Computed values

We ran DFT-r2SCAN on Ru4BaB4 [P42/n] and found that its mean Bader charge (Ba) is 1.23 e, its mean Bader charge (Ru) is -0.08 e and its mean Bader charge (B) is -0.23 e.

We ran r2SCAN+rVV10 on CdFr2Se2 [Ibam] and found that its nearest neighbours (Cd–Se) is 2.69 Å and its nearest neighbours (Fr–Se) is 3.71 Å.